Computed values

Compound  Symmetry  System  Theory  Remark  ΔE_sub [eV]
Sc8SnSb5  I-4  Bi substituting for Sb (site 1 of 2), 1 in 10  r²SCAN+SOC  doubtful: it includes the strain energy of another functional's geometry  0.73
Ca-Mg-Cu compound Ca₂MgCu₂  P3̄m1  Al_Mg center, 1 in every 6 substituted  HSE06 hybrid DFT  -  -0.58
ScPt2Ga7  Fmmm  Sn substituting for Ga (12-fold site), 1 in 21  r²SCAN+rVV10  -  0.47
Cd₃ZnSe₃Te  Pm  Au_Zn center, 1 in every 4 substituted  PET-OMat-S (machine-learned potential)  -  1.58
Y₂ScAs₂ (yttrium scandium arsenide)  P4/mbm  Al_As center, 1 in every 12 substituted  r2SCAN meta-GGA  -  2.61
AgMnTiS₄ (silver manganese titanium sulfide)  Imma  Pt_Ag center, 1 in every 4 substituted  SevenNet-l3i5 (machine-learned potential)  -  -0.11
Sc-Pd-Cu compound ScPd₂Cu  P4/mmm  Zn_Pd center, 1 in every 16 substituted  DFT (PBEsol)  -  1.97
Au-Ag-Sn compound Au₃Ag₂Sn₂  C2/m  Cd_Ag center, 1 in every 8 substituted  PET-OMAD-S (machine-learned potential)  -  0.01
Ta-Zn compound TaZn₂  P6₃/mmc  Li_Zn center (6-fold site), 1 in every 24 substituted  DFT (PBEsol)  -  0.81
6R-tantalum disulphide  -  Lu_Ta center (site 1 of 2), 1 in every 8 substituted  HSE06+D3(BJ)  -  -1.34
CsRbNa2Se2  P4mm  Pb substituting for Na, 1 in 8  r²SCAN+rVV10  doubtful: it includes the strain energy of another functional's geometry  2.70
Ba₂LaTaO₆ (barium lanthanum tantalum oxide)  R3̄  Ac_Ba center, 1 in every 8 substituted  MACE-MPA-0 (machine-learned potential)  -  -0.52
CsGaSe₂ (cesium gallium selenide)  C2/c  Cl_Se center, 1 in every 16 substituted  r2SCAN meta-GGA  -  0.32
Sr-Mg-Pd-Ga compound SrMgPd₂Ga  I4̄m2  Zn_Ga center, 1 in every 5 substituted  HSE06 hybrid DFT  -  0.35
GeSi7C7Sn  P3m1  In substituting for Si (site 4 of 7), 1 in 21  r²SCAN-L  doubtful: it includes the strain energy of another functional's geometry  -0.09
tetragonal strontium titanium trioxide  I4/mcm  Si_O center (4-fold site), 1 in every 24 substituted  DFT (PBEsol)  -  10.34